Simulation summary

* Zr2NiAs2(10-13) surface [P6_3/mmc], NSP calculation: r2SCAN meta-GGA specific surface energy 1.5 J/m2
* Ir8As23S(10-1) surface [Pm]: r2SCAN meta-GGA specific surface energy 1.3 J/m2
* CuAu-I-type MnPd(110) surface: r2SCAN meta-GGA specific surface energy 1.8 J/m2
* Hf14ZrNbO32(01-2) surface [P1]: r2SCAN meta-GGA (remark: may be polar) specific surface energy 1.5 J/m2
* Ho2Al3 [Fdd2], (100) surface: r2SCAN meta-GGA specific surface energy 1.3 J/m2
* Fe3Ni2(100) surface [P4/mmm]: r2SCAN meta-GGA specific surface energy 2.6 J/m2
* Li2AgSn(111) surface [F-43m]: r2SCAN meta-GGA specific surface energy 0.6 J/m2
* Cr2SiO4(001) surface [Fddd]: r2SCAN meta-GGA specific surface energy 1.1 J/m2
* SrGaTaO5(110) surface [C2/c]: r2SCAN meta-GGA specific surface energy 1.2 J/m2
* MgPt6Al8 [R-3], (11-23) surface: r2SCAN meta-GGA specific surface energy 1.3 J/m2
* Mg2OsCu3(11-23) surface [R-3m]: r2SCAN meta-GGA specific surface energy 1.6 J/m2
* olivine-type CaYGaO4(121) surface: r2SCAN meta-GGA specific surface energy 1.2 J/m2
* SrP(10-10) surface [P-62m]: r2SCAN meta-GGA specific surface energy 1.0 J/m2
* A15 Mo3Si(310) surface: r2SCAN meta-GGA specific surface energy 2.9 J/m2
* HoGaO3 [Pnma], (121) surface: DFT (PBEsol) specific surface energy 1.4 J/m2
* Au(NO2)(NO3)4(001) surface [P2_1/c]: r2SCAN+rVV10 specific surface energy 0.2 J/m2
* LaNi3Cu2 [P6/mmm], (10-10) surface, no spin: r2SCAN meta-GGA specific surface energy 1.7 J/m2
* TlLuTe2(10-17) surface [R-3m]: r2SCAN meta-GGA specific surface energy 0.3 J/m2
* pyrite-type RuO2(111) surface: r2SCAN meta-GGA specific surface energy 1.5 J/m2
* Ho2Tl3 [P4/m], (121) surface: r2SCAN meta-GGA specific surface energy 0.8 J/m2
* FeCo4Al3(110) surface [Im-3m]: r2SCAN meta-GGA specific surface energy 2.4 J/m2
* Co2ZnGe(331) surface [Fm-3m]: r2SCAN meta-GGA specific surface energy 1.7 J/m2
* NbNi15Si24 [P3m1], (0001) surface, no spin: r2SCAN meta-GGA specific surface energy 1.5 J/m2
* CdGeP2 chalcopyrite(001) surface: r2SCAN+rVV10 specific surface energy 1.0 J/m2